DFT results

* solid Si3NH9 (SMILES [SiH3]N([SiH3])[SiH3]), crystalline molecular solid, P1̄ symmetry, primitive-cell Z = 2: r2SCAN+rVV10//rev-vdW-DF2 (remark: the same calculation in rev-vdW-DF2 missed its lab check on differences between like compounds; melting and decomposition are ignored) log10 of the vapor pressure in Pa (-100 °C) -0.5, log10 of the vapor pressure in Pa (-50 °C) 3.0, log10 of the vapor pressure in Pa (0 °C) 5.2, log10 of the vapor pressure in Pa (25 °C) 6.0, sublimation temperature at a vapor pressure of 1 Torr 208 K
* otherwise H-covered 4H-SiC(0001), reaction C2H5* → H* + C2H4(g) (β-hydride elimination; the group's β H atom goes to the Si atom that bore the alkyl) at two neighbouring top atoms (Si-C2H5 and Si-H), 0.98 nm² cell: r2SCAN+rVV10 length of the new H-Si bond in the product 1.49 Å
* BaRhIn2 (space group Cmcm), r2SCAN structure, axes a < c < b: r²SCAN mean Fermi velocity 6.10 ×10⁵ m/s
* C (space group Fd3̄m, #227), aluminum at an interstitial site, defect charge +2, spin magnetic moment 1 μ_B: r²SCAN distance from Al to C (the nearest C) 1.70 Å, stretching force constant between Al and C (the nearest C) 31.9 eV/Å², distance from Al to C (the 2nd nearest C) 1.74 Å, stretching force constant between Al and C (the 2nd nearest C) 30.3 eV/Å², distance from Al to C (the 3rd nearest C) 1.79 Å, stretching force constant between Al and C (the 3rd nearest C) 21.0 eV/Å²
* the gas-phase reaction SiCl(NH2)3 → Si(NH2)3 + Cl: PBE0-D3(BJ) Si-Cl distance to the leaving ligand in the reactant 2.075 Å, total Wiberg-Mayer bond order to the leaving ligand 0.81, relaxed force constant of the bond that breaks 248 N/m, Bader charge on the leaving ligand in the reactant -0.80 e, electronic dissociation energy to unrelaxed fragments 500 kJ/mol
* the gas-phase oxidative addition IrCl(CO)2 + H2O → IrH(OH)Cl(CO)2: ωB97X-D3(BJ) reaction entropy at 298 K and 1 bar -157.2 J/(mol K), zero-point contribution to the reaction enthalpy 5.6 kJ/mol
* gas-phase dissociative ionization e⁻ + AuMe(N2) → AuMe + N2⁺ + 2 e⁻: B2GP-PLYP-D3(BJ)//ωB97X-D3(BJ) (remark: not checked against measurements) thermochemical threshold energy at 0 K 16.19 eV
* Al(CH₃)₂ClI(a) → Al(CH₃)₂Cl(a) + I(a) on the Al-terminated (001) face of θ-CuAl₂: harmonic transition-state theory on RPBE//rev-vdW-DF2 (remark: the saddle has no imaginary mode on a rigid slab) log10 of the forward rate constant in s⁻¹ (200 °C) 8.5, log10 of the forward rate constant in s⁻¹ (300 °C) 9.1, log10 of the forward rate constant in s⁻¹ (400 °C) 9.4, log10 of the backward rate constant in s⁻¹ (300 °C, per site at unit coverages) 8.6